DFT results

Crystal & Symmetry & System & Theory & Remark & Result \\
\hline
tetragonal ordered In$_{0.5}$Al$_{0.5}$P & P$\bar{4}$m2 & Bi on the In site, under the most favourable growth conditions for the dopant, Δμ_Bi = 0 eV and Δμ_In = -0.76 eV relative to the elemental phases & r2SCAN with HSE06 band edges & not checked against measurements & formation energy with Fermi level at valence band top (charge +2) 0.17 eV; formation energy with Fermi level at valence band top (charge +1) 0.55 eV; formation energy with Fermi level at valence band top (charge 0) 1.50 eV; formation energy with Fermi level in mid gap 1.50 eV \\
the gas-phase oxidative addition Ru(dmbd)(CO)2 + HF → RuH(dmbd)F(CO)2 & - & dmbd: 2,3-dimethylbutadiene & PBE0-D3(BJ)//ωB97X-D3(BJ) & the same calculation in ωB97M-V missed its lab check on activation energies; part of the path wasn't followed, so the barrier may be higher & activation enthalpy at 298 K (from separated reactants, singlet path) 79.7 kJ/mol \\
w-GaN:In with In at 8.33% of cation sites & - & (0001) film, +2% biaxial strain, Ga$_{44}$In$_4$N$_{48}$ SQS cell, homogeneous polarization switching via the h-BN-like structure & HSE06 on r2SCAN+rVV10 geometries & not checked against measurements & switching barrier 476.3 meV per formula unit \\
Th diffusion along the coincident-site Ir(111)/TaN(0001) heterointerface (N-terminated, WC-type TaN) & - & coincidence-site match of 16:13 surface cells, θ = 13.9°, TaN strain 2.7%, 2.7% & RPBE & the same calculation in r2SCAN missed its lab check; an idealized interface & activation energy including any defect formation (along [1-21]) 3.91 eV \\